Computed values

Q: What does GGA-PBEsol give for a (111)-oriented SrZrO$_3$/BaZrO$_3$ perovskite superlattice (stress-free P$\bar{1}$ phase, 2/2 cation-plane repeat, referred to the pseudocubic cell with a ≤ b ≤ c) (remark: the same calculation in PBEsol on the r2SCAN+rVV10 structure missed its lab check; its symmetry isn't settled)?
A: The clamped-ion permittivity ε$_∞$,a is 4.80, the high-frequency relative permittivity ε$_∞$ in the b direction is 4.82 and the electronic (ion-clamped) permittivity along c is 4.83.

Task: estimate the HSE06 ΔSCF on r²SCAN geometries result for an O atom (neighbours Zn at 1.96 Å (which has 4 O), In at 2.28 Å (5 O), In at 2.30 Å (6 O), In at 2.31 Å (3 O); 3.04 Å from the defect) at an O vacancy with one H 3.0 Å away (charge -1; as H on metal; the missing O was bonded to 2 In and 1 Zn; the metals nearest to the vacant site are In at 1.4 Å, In at 2.4 Å, Zn at 2.6 Å, Ga at 3.1 Å and In at 3.7 Å) in amorphous InGaZnO4 of low density (4.75 g/cm³) (remark: not checked against measurements; a learned potential made the glass; metals trap two of the electrons, and in HSE06 such forms are almost never as stable as charge +1; without the cell's charged background, about 0.2 eV higher per unit of positive charge).
Answer: ΔBE(O 1s) relative to the O mean in the defect-free film -0.92 eV

Q: What does RPBE//r²SCAN+rVV10 give for S/Au(100) with 17.8 S atoms nm⁻² adsorbed on the originally clean surface (cell area 1.34 nm²) (remark: a rebuilt layer, which a real surface needn't reach; r2SCAN+rVV10 missed its lab check on level shifts)?
A: The Φ is 5.65 eV and the ΔΦ relative to the unmodified surface is 0.80 eV.

Q: What does r²SCAN ΔSCF on HSE06 geometries give for an Al atom (bonded to 4 O at 1.75 to 1.80 Å; 2.0 Å from the defect's centre; 3.4 Å into the amorphous Al2O3 from the interface) at an O vacancy (charge +2; 1.7 Å into the amorphous Al2O3 from the interface) in a stack of Al$_2$O$_3$ on In$_{0.5}$Ga$_{0.5}$As(001) (cation-term.) (remark: atoms' shifts narrowly missed their lab check; one small model of the interface; the alloy is an ordered stand-in; the frozen core made Al's shifts 12% off in test molecules)?
A: The Al 2p chemical shift from the average binding energy in the bulk-like region of the amorphous Al$_2$O$_3$ in the absence of the defect is 1.02 eV.

Q: What does r²SCAN+rVV10 give for the reaction Cl(g) + H* → HCl(g) (abstraction by a radical) at a surface Si atom on 4H-SiC(0001):H surface (simulation cell of area 0.98 nm²)?
A: The ΔE$_{ZPE}$ of reaction, separated products minus separated reactants is -0.05 eV.

Task: estimate the harmonic transition-state theory on r²SCAN+rVV10//rev-vdW-DF2 result for the elementary step Ir(cyclo[C(CH$_2$)CHCHCHCH])(COD)* → Ir(COD)* + cyclo[C(CH$_2$)CHCHCHCH]* over Ir(100) (cod: 1,5-cyclooctadiene) (remark: the same calculation in rev-vdW-DF2 missed its lab check on barriers).
Answer: log10 of the backward rate constant in site⁻¹ s⁻¹ at 300 °C and unit coverages -0.3

Q: What does HSE06 on r²SCAN geometries give for an In atom (bonded to 6 O at 2.13 to 2.44 Å) in In-Zn-O in the amorphous phase (In:Zn at. ratio 1:3) (quenched sample no. 6, free of defects) (remark: such values missed their lab check, which had only other elements; a learned potential made the glass)?
A: The ¹¹⁵In C_Q is 287 MHz.

Task: estimate the HSE06 on r²SCAN+rVV10 geometries result for layered hexagonal (held flat) AlN with Mg on 4.17% of the cation sites and Ge on 4.17% of the cation sites (stress-free, one quasi-random Al44Mg2Ge2N48 cell) (remark: not checked against measurements).
Answer: total energy difference with respect to the wurtzite phase 227.0 meV per formula unit

Q: What does HSE06 on r²SCAN geometries give for an O atom (bonded to 1 Ga and 3 Zn at 1.91 to 2.17 Å) in Ga-Zn-O in the amorphous phase (Ga:Zn at. ratio 1:1) (quenched sample no. 8, free of defects) (remark: such values missed their lab check; a learned potential made the glass)?
A: The C_Q(¹⁷O) is -2.93 MHz.

Q: What does LAK on r²SCAN geometries give for a Ga atom (bonded to 4 O; 3.28 Å from the defect) at an O vacancy (charge +2; the missing O was bonded to 3 Ga; nearest metals Ga at 1.8 Å, Ga at 1.9 Å, Ga at 2.6 Å, Ga at 3.2 Å and Ga at 3.3 Å) in Ga-Zn-O in the amorphous phase (Ga:Zn at. ratio 5:1) (remark: such values missed their lab check; a learned potential made the glass; includes a lasting rearrangement of the glass; the sign means little, as η is near 1)?
A: The ⁷¹Ga quadrupole coupling constant (C_Q) is 14.6 MHz.

Q: What does r²SCAN+rVV10//rev-vdW-DF2 give for the reaction CH3OH* → CH2OH* + H* on Mo(321) precovered with 2.4 (Cp) per nm² (1.67 nm² cell) (remark: the same calculation in rev-vdW-DF2 missed its lab check on clean surfaces' barriers; the layer has a lower arrangement that the search missed; any barrier to entering the layer is left out)?
A: The transition-state energy relative to the gas-phase reactant is 0.02 eV.

Q: What does r²SCAN+rVV10 give for an I atom (bonded to Si, and to Si of the surface) of intact adsorbed SiH2I2 on uncovered (100) face of Si$_{0.5}$Ge$_{0.5}$, reconstructed into asymmetric dimers with primitive (2×2) periodicity (coverage 0.82 × 10¹⁴ cm⁻²) (remark: one random arrangement of the alloy; at best metastable, as a reacted form is lower)?
A: The bond length d(I-Si) is 2.51 angstrom, the I(adsorbate)-Si(surface) bond distance is 2.84 angstrom and the z − z(top heavy atom of the adsorbate-free surface) is 1.7 angstrom.

Q: What does HISS give for chlorine incorporated in place of oxygen in an amorphous Ga-Zn-O network (Ga-to-Zn ratio of 1 to 5) (site average, E$_F$ at the conduction-band edge, referenced to ½Cl$_2$ and ½O$_2$) (remark: a learned potential made the glass; not checked against measurements)?
A: The defect formation energy, q = +1 is 2.15 eV.

Task: estimate the r²SCAN result for Nb-substituted cubic SrTiO$_3$ (Pm-3m) ([Nb] = 2.1×10²¹ cm⁻³, 12.5% of Ti sites) (periodic neutral impurities, r2SCAN lattice of the undoped host, spin-orbit coupling neglected) (remark: the same calculation in HSE06 missed its lab check; forms that distort the whole host were lower).
Answer: Fermi level position with respect to the valence band edge (E$_F$ − E$_v$) 2.688 eV, optical (conductivity) effective mass of electrons 0.744 mₑ and bare free-carrier plasmon energy 1.97 eV

Q: What does HSE06 ΔSCF on r²SCAN+rVV10 geometries give for an O atom (bonded to C and Si; one of 3 alike) of intact adsorbed (3-aminopropyl)triethoxysilane on hydroxylated m-ZrO$_2$($\bar{1}$11) slab with 4.5 bridge-bonded OH per nm² of surface (coverage 0.75 × 10¹⁴ cm⁻²) (remark: not checked against measurements; a bond of the surface opens)?
A: The core-level O 1s binding-energy shift (relative to O bonded to C and Si in gaseous APTES) is 0.33 eV.

Task: estimate the rev-vdW-DF2 result for TiCpCl3 adsorbed on Al-terminated Al3Ti(110) precovered with 7.1 CH3 per nm² (1.4 nm² cell) (remark: this method missed its lab check on clean surfaces; an adsorbed state may be short-lived; the layer has a lower arrangement that the search missed; the layer is metastable; it binds differently on the clean surface).
Answer: change in E$_{ads}$ with respect to the pristine surface (positive = less strongly bound) 0.46 eV

Task: estimate the r²SCAN molecular dynamics result for one impact of a neutral 50 eV Ar atom on clean amorphous Al$_2$O$_3$ surface (along the normal, targeting a point 0.1 Å from the highest Al, on a line 0.10 Å from Al 0.5 Å below the top and 1.69 Å from O at the top, slab at 0 K, depths under the host's highest atom (negative = above)) (remark: one trajectory, not a mean; a learned potential made the glass).
Answer: kinetic energy (KE) of the bombarding particle after 0.8 fs 50.03 eV, kinetic energy (KE) of the bombarding particle after 5 fs 50.03 eV, kinetic energy (KE) of the bombarding particle after 9.2 fs 49.78 eV, kinetic energy (KE) of the bombarding particle after 13.4 fs 47.43 eV, kinetic energy (KE) of the bombarding particle after 18.6 fs 20.56 eV and kinetic energy (KE) of the bombarding particle after 19.5 fs 13.12 eV

Task: estimate the optB88-vdW//rev-vdW-DF2 result for the reaction Al(iPr-amd)* → Al* + iPr-amd* on Al/Cu-terminated η2-CuAl(001) (axes b < c < a) (iPr-amd: N,N'-diisopropylacetamidinate) (remark: the same calculation in rev-vdW-DF2 missed its lab check).
Answer: forward activation barrier from the adsorbed reactant 0.60 eV

Task: estimate the RPBE result for an individual molybdenum atom adsorbed on the (111) surface of silver under an equibiaxial compressive strain of 1.5% (remark: not checked against measurements).
Answer: E$_a$ for hopping along the fast-diffusion direction 0.024 eV

Task: estimate the r²SCAN+rVV10 result for the band of the bend of OH bonded to Si (mixed with the Si-O stretch of OH bonded to Si; the higher in wavenumber of 2 such; one mode per cell) at the reacting site before the step O-H* + O-HfBr3* → (O)2HfBr2* + HBr (earlier: HfBr4 binds at O-H and loses Br as HBr) on a-SiO$_2$ with 4.1 surface OH sites per nm² (simulation cell of 1.5 nm²) (remark: one small patch, and a learned potential made the glass).
Answer: fraction of the band's vibrational character from the assigned motion 63 %

Q: What does rev-vdW-DF2 give for the elementary step Al(C$_2$H$_5$)Cl$_2$* + * → Al(C$_2$H$_5$)Cl* + Cl* on NiAl(100) with Al termination (remark: this method puts whole depositions too far uphill)?
A: The reaction energy with each species adsorbed separately is 0.02 eV.

Q: What does r²SCAN+rVV10 give for a shorted capacitor of tetragonal (P4mm) PbZr0.5Ti0.5O3 (001) between Pt(001) electrodes (16 cation planes thick, ending in (Zr,Ti)O2 below and PbO above, ordered alloy, fcc Pt strained to fit the film, abrupt single-domain model, polarized away from the top interface, planes counted from the interface that the polarization points away from) (remark: not checked against measurements)?
A: The Fermi-level density of states of cation layer 13 is 0.00040 per eV per cation, the Fermi-level density of states of cation layer 14 is 0.0070 per eV per cation, the Fermi-level density of states of cation layer 15 is 0.019 per eV per cation and the Fermi-level density of states of cation layer 16 is 0.10 per eV per cation.

Task: estimate the r²SCAN+rVV10 result for a bilayer of HfSSe (S-Hf-Se from the bottom) in AbC BcA stacking (anion positions in capital letters, lowest atomic plane first) (remark: not checked against measurements).
Answer: vacuum-aligned VBM at Γ (upper-side vacuum) -6.151 eV, proportion of the valence-band-edge state localised in layer 1 from the bottom 11 %, proportion of the valence-band-edge state localised in layer 2 from the bottom 89 %, vacuum-aligned CBM at M (top-side vacuum reference) -5.159 eV, fraction of the CBM probability density in layer 1 from the bottom 65 % and fraction of the CBM probability density in layer 2 from the bottom 35 %

Task: estimate the PBE0-D3(BJ)/SMD//B3LYP-D4 result for water-induced Si–H scission in SiH$_2$(OH)-H under aqueous conditions (extra explicit H2O: 3, medium: pure water, mechanism: associative) (remark: this method missed its lab check; in ωB97M-V/SMD it lies below a neighboring minimum, so is no barrier from that side).
Answer: ΔG$_{TS1}$ vs. isolated reactants (Si–O bond making plus 2 H transfers, T = 25 °C) 84.2 kJ mol⁻¹